According to r2SCAN with half a core hole, an O atom (neighbours In at 2.11 Å (which has 5 O), In at 2.14 Å (6 O), In at 2.18 Å (6 O), In at 2.31 Å (4 O); 2.59 Å from the defect) at an O vacancy (charge 0; the missing O was bonded to 4 In; nearest metals In at 1.9 Å, In at 2.0 Å, In at 2.6 Å, In at 2.6 Å and In at 3.6 Å) in amorphous In-Ga-Zn oxide (In:Ga:Zn = 3:1:1) (1 eV broadening, energy scale calibrated to ZnO's measured peak) (remark: such values missed their lab check; a learned potential made the glass) has an onset of the O K-edge absorption (where the cross-section reaches 0.25 Mb) of 531.26 eV, a centroid of the O K-edge absorption (over 528 to 548 eV) of 538.43 eV, a peak energy of the O K-edge absorption (1st of 4 peaks) of 533.9 eV, a peak energy of the O K-edge absorption (2nd of 4 peaks) of 536.5 eV, a peak energy of the O K-edge absorption (3rd of 4 peaks) of 539.0 eV and a peak energy of the O K-edge absorption (4th of 4 peaks) of 540.8 eV. According to harmonic transition-state theory on r2SCAN+rVV10//rev-vdW-DF2, the reaction Ru(cod)(CO)3* + O* → Ru(cod)(CO)2* + CO2* on Ru(0001) (cod: 1,5-cyclooctadiene) (remark: the same calculation in rev-vdW-DF2 missed its lab check on barriers; a ligand is bound by another atom than usual; only an estimate, as no saddle converged) has a log10 of the forward rate constant in s⁻¹ (200 °C, per site at unit coverages) of -8.8, a log10 of the forward rate constant in s⁻¹ (300 °C, per site at unit coverages) of -4.8 and a log10 of the forward rate constant in s⁻¹ (400 °C, per site at unit coverages) of -2.0.